DFT results

## Al8Eu2Ge3Rh2Si in I4mm, No. 107, at 8 GPa
r2SCAN results
magnetic moment: 0.86 μB/atom